EuCd2P2 (space group P-3m1) / r2SCAN meta-GGA / bulk over shear modulus: 1.60 / longitudinal sound speed: 4.20 km/s / transverse sound speed: 2.45 km/s / mean sound speed: 2.72 km/s / Debye temperature: 284 K / minimum lattice thermal conductivity: 0.62 W/(m K)
Y3PtAl3Sn2 (space group P-62m) / r2SCAN meta-GGA / field gradient Vzz (Sn): -17.7 ×10²¹ V/m² / field gradient's asymmetry (Sn): 0.00